Al₈C₃N₄ (space group R3̄m, No. 166), Mg-for-Al substitution (next to 3 C), 1/24 substitution
functional: HSE06 hybrid DFT
N(E) within ~0.4 eV of E_F: 0.105 states/eV per atom

InPd₂Sr (space group P6₃/mmc, No. 194), neutral missing Sr atom, 32-atom supercell
functional: HSE12
N(E) within ~0.4 eV of E_F: 0.349 states/eV per atom

CeMnSi (space group P4/nmm, No. 129), Ga-for-Si substitution, 1/8 substitution
functional: TM
remark: doubtful: the cell isn't fully relaxed
N(E) within ~0.4 eV of E_F: 1.805 states/eV per atom

Nb₃V₈Zr (space group P3m1, No. 156), Fe-for-vanadium substitution (site 2 of 4), 1/24 substitution
functional: TASK
N(E) within ~0.4 eV of E_F: 1.004 states/eV per atom

CoPt3Ni4 (space group P4/mmm), Mn substituting for Pt (site 2 of 2), 16.7% Mn
functional: v2-sregTM
N(E) within ~0.4 eV of E_F: 1.091 states/eV per atom
spin polarisation in the vicinity of the Fermi level: -50.32 %
net spin magnetization integrated over the cell: 14.56 μB
largest local spin magnetic moment μ_spin: 3.623 μB

CoFeNiPt (space group P2/m, No. 10)
functional: DFT (PBEsol)
N(E) within ~0.4 eV of E_F: 0.953 states/eV per atom
spin polarisation in the vicinity of the Fermi level: -55.29 %
largest local spin magnetic moment μ_spin: 2.796 μB

rock-salt indium monoselenide
functional: PBEsol+U
N(E) within ~0.4 eV of E_F: 0.436 states/eV per atom

Hf3Cu4Si4 (space group C2/m), neutral Cu-on-Hf antisite (6-fold site), 33-atom cell
functional: r2SCAN meta-GGA
N(E) within ~0.4 eV of E_F: 0.317 states/eV per atom

L12 Rh₃Ti, Bi-for-Ti substitution, with 25% bismuth
functional: DFT (PBEsol)
N(E) within ~0.4 eV of E_F: 0.801 states/eV per atom

Mg2Cu3P (space group P63/mmc)
functional: r2SCAN meta-GGA
N(E) within ~0.4 eV of E_F: 0.201 states/eV per atom

La₄Si₅Zn₃ (space group P6̄m2, No. 187), Cu-for-Zn substitution (site 1 of 2), 1/9 substitution
functional: DFT (PBEsol)
N(E) within ~0.4 eV of E_F: 0.488 states/eV per atom

AuCaO₆Pt₂ (space group C2/m, No. 12), Cl-for-O substitution (3-fold site), 1/18 substitution
functional: DFT (PBEsol)
remark: doubtful: the average over energy may be far from the value at the Fermi level itself, and can even change the other way
N(E) within ~0.4 eV of E_F: 0.264 states/eV per atom

Al₂Ca₂MgTl₄ (space group C2/m, No. 12)
functional: WC
N(E) within ~0.4 eV of E_F: 0.425 states/eV per atom

Cl₂I₂MoO (space group P1, No. 1)
functional: r²SCAN+rVV10
N(E) within ~0.4 eV of E_F: 0.302 states/eV per atom

Ti2Mo2C3 (space group R-3m), neutral Mo vacancy, 28-atom cell
functional: r²SCAN+D3(BJ)-ATM
N(E) within ~0.4 eV of E_F: 0.359 states/eV per atom

AlCa₂Sc₂Zn₇ (space group Cmm2, No. 35), near configuration
functional: HISS
remark: doubtful: the average over energy may be far from the value at the Fermi level itself, and can even change the other way
N(E) within ~0.4 eV of E_F: 0.359 states/eV per atom